Q: What does WC give for rock-salt InN (space group Fm-3m)?
A: The electronic density of states near the Fermi level (within about 0.4 eV) is 0.045 states/eV per atom.

Q: What does r2SCAN give for the neutral O interstitial (O_i) in rhombohedral NbSiC2 (space group R3m) (28-atom cell)?
A: The electronic density of states near the Fermi level (within about 0.4 eV) is 0.355 states/eV per atom.

Task: estimate the r2SCAN result for orthorhombic intermetallic FePtNi2 (space group Cmmm).
Answer: electronic density of states near the Fermi level (within about 0.4 eV) 0.749 states/eV per atom, spin polarization near the Fermi level -57.63 % and largest single-site spin moment (m_max) 3.203 Bohr magnetons

Task: estimate the WC result for orthorhombic intermetallic TiNb2Co9 (space group Cmmm).
Answer: electronic density of states near the Fermi level (within about 0.4 eV) 1.205 states/eV per atom and largest single-site spin moment (m_max) 0.000 Bohr magnetons

Task: estimate the PBEsol result for Hf2Ta3Nb3C8 (space group Cm).
Answer: electronic density of states near the Fermi level (within about 0.4 eV) 0.319 states/eV per atom

Task: estimate the PBE result for an ultrathin sheet of niobium selenide NbSe2 (remark: doubtful).
Answer: electronic density of states near the Fermi level (within about 0.4 eV) 0.709 states/eV per atom

Task: estimate the AM05 result for rhombohedral Ti2CN (space group R-3m).
Answer: electronic density of states near the Fermi level (within about 0.4 eV) 0.308 states/eV per atom

Task: estimate the r2SCAN+rVV10 result for rhombohedral intermetallic MgLu2 (space group R32).
Answer: electronic density of states near the Fermi level (within about 0.4 eV) 1.198 states/eV per atom

Q: What does PBEsol give for an ultrathin sheet of tantalum tin sulfide TaSnS4?
A: The electronic density of states near the Fermi level (within about 0.4 eV) is 0.323 states/eV per atom.

Task: estimate the rSCAN result for a Nb-for-Zr substitution (Nb_Zr) (site 2 of 4) in orthorhombic Zr8C3N5 (space group Cmm2) (12.5% Nb).
Answer: electronic density of states near the Fermi level (within about 0.4 eV) 0.267 states/eV per atom

Q: What does PBE give for a Ta-for-W substitution (Ta_W) (site 3 of 3) in monoclinic W5Ge2Si8 (space group C2/m) (10% Ta)?
A: The electronic density of states near the Fermi level (within about 0.4 eV) is 0.205 states/eV per atom.

Q: What does PBEsol give for a Bi-for-Mo substitution (Bi_Mo) (site 2 of 2) in hexagonal titanium molybdenum nitride TiMo3N4 (space group P-6m2) (1 in 12)?
A: The electronic density of states near the Fermi level (within about 0.4 eV) is 0.424 states/eV per atom.

Task: estimate the r2SCAN result for Sn substituting for Ga in CuGaSe2 (space group P3m1) (1 in 9).
Answer: electronic density of states near the Fermi level (within about 0.4 eV) 0.143 states/eV per atom

Task: estimate the MS2 result for orthorhombic titanium niobium oxide TiNbO4 (space group Pmma).
Answer: electronic density of states near the Fermi level (within about 0.4 eV) 0.580 states/eV per atom

Q: What does r2SCAN give for trigonal cobalt nickel silicide Co2NiSi6 (space group P-3m1)?
A: The electronic density of states near the Fermi level (within about 0.4 eV) is 0.235 states/eV per atom.

Q: What does r2SCAN give for CaAg (space group Cmcm)?
A: The electronic density of states near the Fermi level (within about 0.4 eV) is 0.527 states/eV per atom.

Task: estimate the r2SCAN result for a neutral Fe-on-Ni antisite defect (Fe_Ni) in hexagonal iron nickel phosphide FeNiP (space group P-62m) (27-atom cell).
Answer: electronic density of states near the Fermi level (within about 0.4 eV) 0.591 states/eV per atom, spin polarization near the Fermi level -33.67 %, total magnetic moment per cell 16.87 Bohr magnetons and largest single-site spin moment (m_max) 2.069 Bohr magnetons

Task: estimate the LDA result for the α-WB (110) surface (space group I4_1/amd) (6.6 Å film).
Answer: electronic density of states near the Fermi level (within about 0.4 eV) 0.424 states/eV per atom

Q: What does r2SCAN give for a Zr-for-Sc substitution (Zr_Sc) (site 2 of 2) in hexagonal intermetallic Sc6CdIn (space group P-6m2) (1 in 18) (remark: doubtful: the average over energy may be far from the value at the Fermi level itself, and can even change the other way)?
A: The electronic density of states near the Fermi level (within about 0.4 eV) is 1.249 states/eV per atom.

Task: estimate the PBEsol result for a neutral Si-site vacancy (V_Si) in rhombohedral WSiC2 (space group R3m) (28-atom cell).
Answer: electronic density of states near the Fermi level (within about 0.4 eV) 0.377 states/eV per atom

Task: estimate the r2SCAN result for a Zn-for-Al substitution (Zn_Al) (4-fold site) in trigonal aluminum vanadium carbide AlVC2 (space group P3m1) (under +2% of biaxial strain in the (0001) plane (on the ordered crystal's own axes), 25% Zn).
Answer: electronic density of states near the Fermi level (within about 0.4 eV) 0.321 states/eV per atom

Task: estimate the AM05 result for a neutral Al-on-Ag antisite defect (Al_Ag) in monoclinic intermetallic AgAl6 (space group C2/m) (28-atom cell).
Answer: electronic density of states near the Fermi level (within about 0.4 eV) 0.358 states/eV per atom

Task: estimate the PBE result for a Ru-for-Ta substitution (Ru_Ta) (site 4 of 4) in monoclinic tantalum niobium nitride Ta5NbN6 (space group Cm) (1 in 10).
Answer: electronic density of states near the Fermi level (within about 0.4 eV) 0.230 states/eV per atom

Task: estimate the r2SCAN result for a P-for-O substitution (P_O) in tetragonal iridium oxide IrO2 (space group P4_2/mnm) (1 in 16).
Answer: electronic density of states near the Fermi level (within about 0.4 eV) 0.473 states/eV per atom